Simulation summary

- Al(acac)(CH3) adsorbed on Al-terminated RuAl(100), acac: acetylacetonate: rev-vdW-DF2 maximum Al-O bond length within the adsorbate 1.88 Å, maximum C-O bond length within the adsorbate 1.49 Å